Simulation summary

Compound	Symmetry	Case	Theory	Remark	Result
a-InGaO (In:Ga = 2:1)	-	O atom (bonded to 3 In and 1 Ga; 3.69 Å from the defect) at an O vacancy holding two H (charge +2; as one H on metal and a hydroxyl; the missing O was bonded to 4 In; nearest metals In at 2.1 Å, In at 2.2 Å, In at 2.3 Å, In at 2.6 Å and In at 3.6 Å)	r2SCAN	not checked against measurements; a learned potential made the glass; without the cell's charged background, about 0.2 eV higher per unit of positive charge; with the core hole its sign may differ	initial-state O 1s binding energy relative to the average for oxygen in the defect-free film 0.34 eV; initial-state contribution to the O 1s binding energy shift, referenced to the same atom with no defect present 0.26 eV
Si(100)-(2×1), with one F on each dimer atom	-	etch step (*Si)2SiF2 + HF(g) → (*Si)SiF3 + *SiH (HF breaking the Si-Si back bond; once the site has reacted with 1 F2), 1.18 nm² cell	RPBE//r2SCAN+rVV10	r2SCAN+rVV10 missed its lab check on barriers	E$_a$ from the adsorbed state 1.39 eV; E$_{TS}$ relative to the separated reactants 1.46 eV; reverse barrier 2.22 eV; overall activation barrier (maximum energy increase from any state to a subsequent one) 1.46 eV
the reaction MoI3* → MoI2* + I* on Mo(110)	-	-	harmonic transition-state theory on rev-vdW-DF2	this method missed its lab check on barriers; a bond is so stretched that an adsorbate may be little more than its pieces; the barrier may be too low, as DFT didn't follow the whole path	log10 k$_{fwd}$ (s⁻¹) at 200 °C 11.1; log10 k$_{fwd}$ (s⁻¹) at 300 °C 11.4; log10 k$_{fwd}$ (s⁻¹) at 400 °C 11.5; 300 °C reverse rate constant per site at unit coverages, log10(k/s⁻¹) 8.2
Mg in place of one Nb atom in the top plane of the Nb(110) surface	-	-	BEEF-vdW on rescaled rev-vdW-DF2 geometries	the same calculation in rev-vdW-DF2 missed its lab check on pure metals	substitutional formation energy E$_{form}$ (Mg supplied by solid magnesium, Nb removed to solid niobium) -0.15 eV; ΔE$_{seg}$ (this site minus the equivalent site at 4.6 Å depth) -0.96 eV
an O vacancy in amorphous In-Ga-Zn oxide (In:Ga:Zn = 2:1:1)	-	171-atom sample no. 8, Fermi level at the conduction band minimum, against ½O2	HSE06	a learned potential made the glass; not checked against measurements	E$_f$ + E$_m$ (lowest formation energy, long-range migration barrier), q = +2 3.27 eV
hafnium nitride (HfN)	No. 225	F bound to the Hf vacancy	r2SCAN	not checked against measurements	common logarithm of the vacancy content per matrix atom that puts half of the F in F–vacancy complexes at 100 °C -21.9; common logarithm of the vacancy content per matrix atom that puts half of the F in F–vacancy complexes at 400 °C -12.7; common logarithm of the vacancy content per matrix atom that puts half of the F in F–vacancy complexes at 800 °C -8.4
amorphous SiO$_2$ (low density)	-	one triplet O2 molecule, at the limiting constriction of one model cell, a ring with 9 Si and 9 O, centered 2.63 Å from the closest atom of the gas-free glass, tightest contact O–O at 2.74 Å	r2SCAN on r2SCAN+rVV10 geometries	not checked against measurements; the glass is a bond-switching model; the search can miss sites where the gas takes an electron or reacts	percolation barrier for permeation through the glass, measured from the free gas 0.05 eV; E$_{TS}$ − E$_{min}$ for diffusion (TS: highest point of the easiest path through the glass, min: lowest-energy site) 0.14 eV
the gas-phase ion-pair formation e⁻ + Hf(EtCp)(NMe2) → Hf(EtCp)⁺ + NMe2⁻ + e⁻	-	-	r2SCAN-D4//ωB97X-D3(BJ)	not checked against measurements; a ground state's spin is unsure	thermodynamic energy threshold E$_{thr}$ at 0 K 9.09 eV